DFT results

compound & symmetry & case & method & result \\
\hline
hexagonal-diamond Ge & P6_3/mmc, hexagonal & -3% uniaxial strain along [1-100] & PET-MAD-S 1.6 (machine-learned potential) & E_strain 6.951 meV atom⁻¹; uniaxial stress σ (positive in tension) -3.235 GPa \\
AuCl3CsK3 & Pm-3m, cubic & +3% biaxial strain in the (111) plane & DFT (LDA) & E_strain 3.189 meV atom⁻¹; average in-plane stress (tensile positive) 0.531 GPa \\
Sr2Bi2O7 & Imma & -2.4% uniaxial strain along [001], other dimensions held & DFT (PBEsol) & E_strain 5.311 meV atom⁻¹; uniaxial stress σ (positive in tension) -4.797 GPa \\
FrNbS4Tl2 & I-42m, tetragonal & +1.6% uniaxial strain along [110], other dimensions held & PET-MAD-S 1.6+D3(BJ) (machine-learned potential) & E_strain 0.172 meV atom⁻¹; uniaxial stress σ (positive in tension) 0.357 GPa \\